bilayer LiTa2S4 by r²SCAN+rVV10 (remark: this method failed a lab check: work of separation) => work of adhesion (Wad) 0.407 J m⁻²